Relaxed structures from a DFT study of the reaction Si3H8* + F* → SiH3SiH2SiH2* + HF* on Ru/Si-terminated CsCl-type RuSi(110) precovered with 12.3 F per nm²

They can include metastable forms and reference structures, such as a clean host or a free molecule. Learned potentials proposed many of the starting structures, and made any amorphous part.

A slab (F12Ru32Si32), relaxed in rev-vdW-DF2 with the first 32 atoms held:
76
Lattice="10.1525 0 0 -3.3842 9.5719 0 0 0 25" pbc="T T F"
Ru 0.846 1.196 6
Si 3.384 1.196 6
Ru 5.922 1.196 6
Si 8.46 1.196 6
Si 0 3.59 6
Ru 2.538 3.59 6
Si 5.076 3.59 6
Ru 7.614 3.59 6
Ru -0.846 5.982 6
Si 1.692 5.982 6
Ru 4.23 5.982 6
Si 6.768 5.982 6
Si -1.692 8.375 6
Ru 0.846 8.375 6
Si 3.384 8.375 6
Ru 5.922 8.375 6
Si 0 0 8.072
Ru 2.538 0 8.072
Si 5.076 0 8.072
Ru 7.614 0 8.072
Ru -0.846 2.393 8.072
Si 1.692 2.393 8.072
Ru 4.23 2.393 8.072
Si 6.768 2.393 8.072
Si -1.692 4.786 8.072
Ru 0.846 4.786 8.072
Si 3.384 4.786 8.072
Ru 5.922 4.786 8.072
Ru -2.538 7.179 8.072
Si 0 7.179 8.072
Ru 2.538 7.179 8.072
Si 5.076 7.179 8.072
Ru -0.855 5.963 9.932
Ru 5.948 1.211 10.039
Ru 2.537 3.592 9.997
Ru 7.599 3.616 10.001
Ru 4.229 5.981 10.037
Ru 0.84 8.39 10.018
Ru 5.96 8.385 10.037
Ru 0.858 1.203 10.054
Si -1.656 8.415 10.075
Si 8.431 1.186 10.178
Si -0.024 3.569 10.232
Si 1.653 5.962 10.189
Si 3.336 8.349 10.227
Si 3.462 1.242 10.334
Si 5.111 3.617 10.254
Si 6.725 5.962 10.252
Ru -2.253 7.14 12.044
Ru 2.387 7.119 12.049
Ru 9.238 2.328 12.121
Ru 0.337 5.061 12.112
Ru 4.249 9.448 12.087
Si 6.766 9.418 12.121
Ru 2.512 0.044 12.18
Ru 4.475 2.363 12.244
Ru 6.084 4.715 12.316
F 2.036 3.516 12.743
Si 6.787 2.208 12.771
Si 0.022 7.409 12.87
Si 1.337 1.982 12.967
Si 8.34 4.561 12.957
Si 4.362 0.425 13.617
Si 6.271 6.728 13.659
F 2.375 9.028 13.662
F 3.173 5.621 13.769
F 4.959 7.733 13.806
Si 4.503 4.685 14.092
F 6.933 1.939 14.386
F 3.845 3.224 14.433
F 0.27 7.252 14.477
F 1.11 2.046 14.559
F 8.559 4.497 14.562
F 6.89 6.852 15.122
F 4.171 0.619 15.183
F 4.845 5.159 15.58
